Calculated properties

## silver cadmium indium selenide AgCd2InSe4 (Cm, no. 8)
PBE results
formation enthalpy: -0.51 eV/atom

## ordered Hf0.25Zr0.75O2 (Pmm2, no. 25), uniaxially strained by +2% along [010]
PBEsol results
maximum distance from Hf to its first-shell neighbors: 2.079 Å
average strain perpendicular to the loading direction: -0.639 %

## Si3C2Sn (P3m1), at 2 GPa
r2SCAN+rVV10 results
remark: doubtful: the k-mesh, or the interpolation on it, may be too coarse
D(E) averaged from about 0.2 eV below to about 0.2 eV above EF: 0.274 states/eV per atom

## ordered In0.5Ga0.5Se (P3m1, no. 156), -0.75% biaxial strain parallel to (0001)
PBEsol+D3(BJ) results
calculated direct gap Eg,dir: 0.582 eV

## SnSi5C6 (R3, no. 146), -1.6% biaxial strain parallel to (0001)
PBEsol results
direction-averaged hole mass mh (harmonic mean): 0.631 m_e
E(ε) − E(0): 10.04 meV/atom
average of the two in-plane principal stresses (tension taken as positive): -9.183 GPa

## cubic rubidium sulfide, pressurized to 6 GPa
GW (G0W0 from LDA) results
calculated direct gap Eg,dir: 4.646 eV

## Ba2TiOF6 (Cc, no. 9), uniaxially strained by -1.5% along [010]
PBEsol results
maximum distance from Ti to its first-shell neighbors: 2.050 Å
average strain perpendicular to the loading direction: 0.530 %

## gold bismuth scandium oxide Au2BiScO4 (P-3m1, no. 164), -0.75% biaxial strain parallel to (0001)
PBEsol results
calculated direct gap Eg,dir: 1.604 eV

## AuAgPb3 intermetallic (C2, no. 5), uniaxially strained by -3% along [001]
r2SCAN results
D(E) averaged from about 0.2 eV below to about 0.2 eV above EF: 0.407 states/eV per atom
E(ε) − E(0): -0.539 meV/atom
uniaxial stress (tension positive): 0.388 GPa

## In2GaBN4 (Pm, no. 6)
LAK results
atomic volume: 12.2 Å3/atom

## NbSiO4 (P2, no. 3)
LDA results
remark: doubtful: it includes the strain energy of another functional's geometry
formation enthalpy: -2.66 eV/atom

## aluminum scandium gallium nitride AlScGaN3 (P3m1, no. 156)
PET-OMat-S (machine-learned potential) results
C44: 104.3 GPa
Poisson's ratio (Voigt–Reuss–Hill average): 0.256
longitudinal acoustic velocity (polycrystalline average): 8.603 km/s
polycrystalline transverse sound velocity: 4.926 km/s
θD^el: 758.5 K